We ran transition-state theory on rev-vdW-DF2//r2SCAN+rVV10 on MoOCl4 adsorbed on a full inhibitor layer of butanethiol (bound by BuSH → C4H9S* + ½ H2; 6.1 per nm²), less one molecule per cell, on bare W(110) slab (surface cell area 1.48 nm²) (remark: not checked against measurements; the reference layer relaxed to a lower form; with estimated vibrations) and found that its molecular desorption activation energy from the local Arrhenius slope at 400 °C is 3.27 eV, its decadic logarithm of the molecular desorption rate constant in s⁻¹ at 250 °C is -13.6, its decadic logarithm of the molecular desorption rate constant in s⁻¹ at 400 °C is -6.5 and its decadic logarithm of the molecular desorption rate constant in s⁻¹ at 550 °C is -2.1. We ran transition-state theory on rev-vdW-DF2//r2SCAN+rVV10 on Si(NCO)4 adsorbed on a full inhibitor layer of aniline (bound by aniline → C6H6N* + ½ H2; 2.6 per nm²), less one molecule per cell, on bare Mo(110) slab (surface cell area 1.54 nm²) (remark: not checked against measurements; with estimated vibrations) and found that its molecular desorption activation energy from the local Arrhenius slope at 250 °C is 2.77 eV, its decadic logarithm of the molecular desorption rate constant in s⁻¹ at 150 °C is -9.4, its decadic logarithm of the molecular desorption rate constant in s⁻¹ at 250 °C is -3.0 and its decadic logarithm of the molecular desorption rate constant in s⁻¹ at 350 °C is 1.3. When (cyclopentadienyl)tris(dimethylamido)hafnium adsorbed on a full inhibitor layer of (dimethylamino)dimethyl(octyl)silane (bound by SiMe2(nOct)(NMe2) → SiC12H28N* + ½ H2; 1.3 per nm²) on bare Cu(111) (1.48 nm² cell) is calculated with transition-state theory on optB88-vdW//r2SCAN+rVV10 (remark: not checked against measurements; with estimated vibrations), the molecular desorption activation energy from the local Arrhenius slope at 250 °C is 0.89 eV, the decadic logarithm of the molecular desorption rate constant in s⁻¹ at 150 °C is 8.5, the decadic logarithm of the molecular desorption rate constant in s⁻¹ at 250 °C is 10.6 and the decadic logarithm of the molecular desorption rate constant in s⁻¹ at 350 °C is 11.9. We ran transition-state theory on r2SCAN+rVV10 on tetrakis(tert-butoxo)hafnium adsorbed on amorphous Si₂N₂O surface model with NH₂, OH and NH groups at respective areal densities of 1.7, 3.4 and 3.4 nm⁻² (surface cell area 1.18 nm²) (remark: not checked against measurements; a lower, reacted state exists; crowded by its periodic images; one patch of a glass that a learned potential made; the slab has a lower form) and found that its molecular desorption activation energy from the local Arrhenius slope at 250 °C is 1.23 eV, its log10 of the frequency factor for molecular desorption in s⁻¹ at 250 °C is 22.6, its decadic logarithm of the molecular desorption rate constant in s⁻¹ at 150 °C is 7.9, its decadic logarithm of the molecular desorption rate constant in s⁻¹ at 250 °C is 10.7 and its decadic logarithm of the molecular desorption rate constant in s⁻¹ at 350 °C is 12.6. We ran transition-state theory on rev-vdW-DF2//r2SCAN+rVV10 on dicobalt hexacarbonyl tert-butylacetylene adsorbed on a full inhibitor layer of aniline (bound by aniline → C6H6N* + ½ H2; 1.9 per nm²), less one molecule per cell, on bare Ru(0001) (1.57 nm² cell) (remark: not checked against measurements; with estimated vibrations) and found that its molecular desorption activation energy from the local Arrhenius slope at 250 °C is 6.75 eV, its decadic logarithm of the molecular desorption rate constant in s⁻¹ at 150 °C is -57.8, its decadic logarithm of the molecular desorption rate constant in s⁻¹ at 250 °C is -42.4 and its decadic logarithm of the molecular desorption rate constant in s⁻¹ at 350 °C is -32.0. When tricarbonyl(trimethylenemethane)ruthenium adsorbed on a full inhibitor layer of 1,3-diisopropylimidazol-2-ylidene (bound by IiPr + H* → C9H17N2*; 0.7 per nm²) on amorphous SiO2 with 4.1 OH per nm² (1.45 nm² cell) is calculated with transition-state theory on r2SCAN+rVV10 (remark: not checked against measurements; one patch of a glass that a learned potential made; the slab has a lower form; with estimated vibrations), the molecular desorption activation energy from the local Arrhenius slope at 250 °C is 0.56 eV, the log10 of the frequency factor for molecular desorption in s⁻¹ at 250 °C is 17.6, the decadic logarithm of the molecular desorption rate constant in s⁻¹ at 150 °C is 10.8, the decadic logarithm of the molecular desorption rate constant in s⁻¹ at 250 °C is 12.1 and the decadic logarithm of the molecular desorption rate constant in s⁻¹ at 350 °C is 13.0. We ran transition-state theory on HSE06-D3(BJ)//r2SCAN+rVV10 on bis(cyclopentadienyl)ruthenium adsorbed on amorphous InGaZnO₄ film surface with an areal OH density of 6.9/nm² (surface cell area 1.16 nm²) (remark: not checked against measurements; one patch of a glass that a learned potential made; the slab has a lower form) and found that its molecular desorption activation energy from the local Arrhenius slope at 250 °C is 0.97 eV, its decadic logarithm of the molecular desorption rate constant in s⁻¹ at 150 °C is 4.9, its decadic logarithm of the molecular desorption rate constant in s⁻¹ at 250 °C is 7.2, its decadic logarithm of the molecular desorption rate constant in s⁻¹ at 350 °C is 8.7 and its decadic logarithm of the molecular desorption rate constant in s⁻¹ at 450 °C is 9.7. We ran transition-state theory on rev-vdW-DF2//r2SCAN+rVV10 on bis(ethylbenzene)molybdenum adsorbed on 4H-SiC(0001), with one H on each top Si atom (0.98 nm² cell) (remark: not checked against measurements; a structure isn't fully relaxed; crowded by its periodic images; on the hexagonally stacked one of this polytype's two terraces) and found that its molecular desorption activation energy from the local Arrhenius slope at 250 °C is 0.63 eV, its decadic logarithm of the molecular desorption rate constant in s⁻¹ at 150 °C is 10.1, its decadic logarithm of the molecular desorption rate constant in s⁻¹ at 250 °C is 11.6 and its decadic logarithm of the molecular desorption rate constant in s⁻¹ at 350 °C is 12.5.